Sr2AgO2Br in R-3m was studied in r2SCAN+D3(BJ), where its volume equals 23 Å³ per atom.
VHf3TaS10 in P3m1 was studied in PBEsol+DMFT, where its largest lasting moment of a d shell in the paramagnet equals 1.169 μB and its largest instantaneous moment of a d shell equals 2.022 μB.
Within HISS, the (100) Sc₂Zn surface in No. 139 (8.1 Å thick) is found to have a work function of 3.3 eV.
Within DFT (r2SCAN), Ti2NbSn in Fm-3m is found to have a lattice constant a of 6.575 Å.